PET-OMAD-S (machine-learned potential) run on SrVNO2 (space group Ima2) finished: shear modulus (Hill average) = 62.65 GPa, Young's modulus (Hill average) = 159.5 GPa, Poisson's ratio (Hill average) = 0.273, longitudinal speed of sound in a polycrystal = 6.178 km/s, transverse speed of sound in a polycrystal = 3.453 km/s, elastic Debye temperature = 504.6 K
MACE-MPA-0 (machine-learned potential) run on silver indium ditelluride (space group R3m) finished: shear modulus (Hill average) = 7.20 GPa, Young's modulus (Hill average) = 20.18 GPa, elastic constant C11 = 49.60 GPa, elastic constant C12 = 31.10 GPa, elastic constant C13 = 23.28 GPa, elastic constant C33 = 54.37 GPa
PET-OMat-S (machine-learned potential) run on Fe8Ga (space group I4/mmm) finished: shear modulus (Hill average) = 70.64 GPa, Young's modulus (Hill average) = 179.4 GPa, elastic constant C11 = 189.6 GPa, elastic constant C12 = 109.3 GPa, elastic constant C13 = 96.99 GPa, elastic constant C33 = 182.8 GPa
PET-OMAD-S (machine-learned potential) run on RbLi2SeCl (space group I4mm) finished: shear modulus (Hill average) = 10.40 GPa, Young's modulus (Hill average) = 26.29 GPa, elastic constant C11 = 50.02 GPa, elastic constant C12 = 0.48 GPa, elastic constant C13 = 7.75 GPa, elastic constant C33 = 35.68 GPa